* Mn substituting for Al at the Σ5 (310)[001] symmetric tilt grain boundary in θ-CuAl2, 1.1 solute atoms per nm²: DFT-PBEsol (remark: not checked against measurements; may include another fault beside the boundary) segregation energy from the same sort of site in bulk CuAl2 (negative if bound) at the most stable site -0.33 eV